crystal, symmetry, method, mean Bader charge (La) [e], mean Bader charge (In) [e], mean Bader charge (Al) [e]
Al3InLa2, #69, r2SCAN meta-GGA, 1.41, -1.74, -0.36